Task: estimate the SevenNet-0 (machine-learned potential) result for cubic Ba<sub>2</sub>AlBiO<sub>6</sub> [Fm-3m].
Answer: shear modulus (VRH average) 76.63 GPa, E<sub>VRH</sub> 190.5 GPa, Voigt-Reuss-Hill Poisson ratio ν<sub>VRH</sub> 0.243, longitudinal sound velocity v<sub>l</sub> (polycrystalline) 5.617 km/s, speed of sound (shear waves, polycrystal) 3.274 km/s and θ<sub>D</sub>^el 447.6 K